DFT (PBE) gives Sr2PtSO6 in I4/m an electron band mass of 1.29 m₀.
GLLB-SC gives trigonal GaAlN2 in P3m1 (-1% uniaxial strain along [1-100]) an electron band mass of 0.26 m₀.
GFN1-xTB (tight binding) gives monoclinic HfTi3O8 in Cm (+1.2% biaxial strain in the (001) plane) an electron band mass of 2.28 m₀.
DFT (PBEsol) gives SrCaZr2O6 in Pmm2 an electron band mass of 0.62 m₀.
DFT (r2SCAN) gives rhombohedral MgInAlO4 in R3m an electron band mass of 0.32 m₀.
DFT (PBE) gives orthorhombic Ta3N5 (tantalum(V) nitride) in Cmcm (+0.8% biaxial strain in the (001) plane) an electron band mass of 0.43 m₀.
DFT (PBEsol) gives rhombohedral NaInO2 (sodium indate) in R-3m (+2% uniaxial strain along [11-20]) an electron band mass of 0.27 m₀.
DFT (PBE) predicts that beta-silicon nitride has an electron band mass of 0.50 m₀. As measured, Si3N4 (amorphous) has an electron mass of 0.5 m_e (film, approximate value).
DFT (PBE) gives monoclinic Pb2HfGeN4 in Cm (+1% uniaxial strain along [100]) an electron band mass of 0.54 m₀.
DFT (r2SCAN) gives tetragonal AlBiO2Te in I4mm an electron band mass of 0.29 m₀.
DFT (PBEsol) gives monoclinic Sc2GaAlO6 in Cm (+0.75% uniaxial strain along [100]) an electron band mass of 0.57 m₀.
DFT (PBE) gives monoclinic Sc4GaN5 in C2/m an electron band mass of 0.30 m₀.
DFT (PBEsol) predicts that monoclinic GeSi3O8 in C2 (-1% biaxial strain in the (001) plane) has an electron band mass of 0.59 m₀.
r2SCAN+rVV10 gives orthorhombic Pb2BiNbO6 in Pmm2 an electron band mass of 0.54 m₀.
WC predicts that cubic ZrO2 in Fm-3m (at 10 GPa) has an electron band mass of 0.79 m₀.
DFT (PBEsol) gives monoclinic SnGe3O7 in C2 an electron band mass of 0.96 m₀.